Computed values

At the r2SCAN meta-GGA level, AlFe2Rh5 (space group Pbam) shows an average QTAIM atomic volume of Fe of 10.0 Å³, an average QTAIM atomic volume of Rh of 16.6 Å³ and an average QTAIM atomic volume of Al of 4.9 Å³.

At the r2SCAN meta-GGA level, Co4P4Ta5 (space group I4/m) shows an average QTAIM atomic volume of Ta of 13.7 Å³, an average QTAIM atomic volume of Co of 10.5 Å³ and an average QTAIM atomic volume of P of 14.8 Å³.